Calculated properties

Q: What does PET-OMat-S (machine-learned potential) give for the Ta-Nb-Ru compound Ta₂NbRu₃ [P4/mmm, No. 123] (remark: without LO-TO splitting)?
A: The highest zone-center phonon frequency is 191 cm-1.

Task: estimate the SevenNet-0 (machine-learned potential) result for copper zinc selenide (CuZnSe₂) [R3m, No. 160] (remark: without LO-TO splitting).
Answer: highest zone-center phonon frequency 191 cm-1

Task: estimate the PET-OMAD-S+D3(BJ) (machine-learned potential) result for ordered In₀.₅Ga₀.₅S₀.₂₅Se₀.₇₅ [Cm, No. 8] (remark: without LO-TO splitting).
Answer: highest zone-center phonon frequency 298 cm-1

Q: What does DFT (PBEsol) give for cadmium mercury zinc telluride (CdHgZnTe₃) [Imm2, No. 44] (remark: without LO-TO splitting)?
A: The highest zone-center phonon frequency is 172 cm-1.

Task: estimate the PET-OMat-S+D3(BJ) (machine-learned potential) result for ordered In₀.₅Ga₀.₅Se [R3m, No. 160] (remark: without LO-TO splitting).
Answer: highest zone-center phonon frequency 260 cm-1

Q: What does DFT (PBE) give for CoAgAl [P3m1] (remark: without LO-TO splitting)?
A: The highest zone-center phonon frequency is 303 cm-1.

Q: What does DFT (PBE) give for La4S5O [Cm] (remark: without LO-TO splitting)?
A: The highest zone-center phonon frequency is 432 cm-1.

Q: What does DFT (PBE) give for tungsten iridium oxide (WIrO₄) [P2₁/c, No. 14] (remark: without LO-TO splitting)?
A: The highest zone-center phonon frequency is 715 cm-1.

Q: What does DFT (PBEsol) give for Fe2CoPd [P4/mmm] (remark: without LO-TO splitting)?
A: The highest zone-center phonon frequency is 266 cm-1.

Q: What does PET-MAD-S 1.6 (machine-learned potential) give for In4AlP5 [R3m] (remark: without LO-TO splitting)?
A: The highest zone-center phonon frequency is 439 cm-1.

Q: What does PET-OMat-S (machine-learned potential) give for titanium vanadium silicide (TiVSi₄) [P2₁/m, No. 11] (remark: without LO-TO splitting)?
A: The highest zone-center phonon frequency is 447 cm-1.

Q: What does DFT (PBE) give for MgPbSSe [R3m] (remark: without LO-TO splitting)?
A: The highest zone-center phonon frequency is 223 cm-1.

Q: What does MEAM (force field) give for the Co-Ni compound CoNi₃ [I4/mmm, No. 139] (remark: without LO-TO splitting)?
A: The highest zone-center phonon frequency is 318 cm-1.

Task: estimate the PBE+D3(BJ) result for ordered Cd₀.₅Zn₀.₅Cl₂ [C2/m, No. 12] (remark: without LO-TO splitting).
Answer: highest zone-center phonon frequency 241 cm-1

Task: estimate the PET-OMat-S+D3(BJ) (machine-learned potential) result for ordered Sn₀.₅Ge₀.₅SSe [Pm, No. 6] (remark: without LO-TO splitting).
Answer: highest zone-center phonon frequency 325 cm-1

Q: What does SevenNet-0 (machine-learned potential) give for palladium nickel boride (PdNiB) [Pmn2₁, No. 31] (remark: without LO-TO splitting)?
A: The highest zone-center phonon frequency is 559 cm-1.

Q: What does PET-OMat-S (machine-learned potential) give for ordered Hf₀.₅Zr₀.₅As₂ [Pmn2₁, No. 31] (remark: without LO-TO splitting)?
A: The highest zone-center phonon frequency is 258 cm-1.

Q: What does DFT (PBE) give for silver copper aluminum oxide (AgCuAl₂O₄) [P6̄m2, No. 187] (remark: without LO-TO splitting)?
A: The highest zone-center phonon frequency is 788 cm-1.

Q: What does PET-OMat-S (machine-learned potential) give for HfSiC2 [P63mc] (remark: without LO-TO splitting)?
A: The highest zone-center phonon frequency is 824 cm-1.

Task: estimate the PET-OMat-S (machine-learned potential) result for Co₂SbAsSe₂ [P2₁, No. 4] (remark: without LO-TO splitting).
Answer: highest zone-center phonon frequency 284 cm-1

Task: estimate the DFT (PBEsol) result for In₃PAsSb [Cm, No. 8] (remark: without LO-TO splitting).
Answer: highest zone-center phonon frequency 306 cm-1

Task: estimate the DFT (PBE) result for Nb2Mn [P-3m1] (remark: without LO-TO splitting).
Answer: highest zone-center phonon frequency 230 cm-1

Q: What does PET-OMat-S (machine-learned potential) give for manganese vanadium silicide (MnVSi₂) [P2₁, No. 4] (remark: without LO-TO splitting)?
A: The highest zone-center phonon frequency is 465 cm-1.

Q: What does PET-OMAD-S (machine-learned potential) give for titanium niobium silicide (TiNbSi₄) [F222, No. 22] (remark: without LO-TO splitting)?
A: The highest zone-center phonon frequency is 410 cm-1.

Task: estimate the SevenNet-0 (machine-learned potential) result for vanadium tantalum carbide (VTaC₂) [P4/mmm, No. 123] (remark: without LO-TO splitting).
Answer: highest zone-center phonon frequency 576 cm-1

Task: estimate the PET-MAD-S 1.6 (machine-learned potential) result for AgCuAl [Imm2] (remark: doubtful; without LO-TO splitting).
Answer: highest zone-center phonon frequency 261 cm-1

Task: estimate the DFT (PBE) result for HfZrN2 [P-6m2] (remark: without LO-TO splitting).
Answer: highest zone-center phonon frequency 631 cm-1

Task: estimate the DFT (PBEsol) result for half-Heusler TiNiSi (remark: without LO-TO splitting).
Answer: highest zone-center phonon frequency 344 cm-1

Q: What does DFT (PBEsol) give for ordered Hf₀.₅Ti₀.₅C [P4/mmm, No. 123] (remark: without LO-TO splitting)?
A: The highest zone-center phonon frequency is 661 cm-1.

Task: estimate the MACE-MPA-0 (machine-learned potential) result for hafnium cobalt nickel silicide (HfCoNiSi₂) [C2/m, No. 12] (remark: without LO-TO splitting).
Answer: highest zone-center phonon frequency 480 cm-1

Q: What does PET-OMAD-S (machine-learned potential) give for ordered InP₀.₅As₀.₂₅Sb₀.₂₅ [Cm, No. 8] (remark: without LO-TO splitting)?
A: The highest zone-center phonon frequency is 313 cm-1.

Q: What does DFT (PBE) give for ordered Ta₀.₅Nb₀.₅P₂ [Cm, No. 8] (remark: without LO-TO splitting)?
A: The highest zone-center phonon frequency is 435 cm-1.